CN [Pnnm], (010) surface, 10.6 Å film by HSEsol -> calculated energy band gap 0.0 eV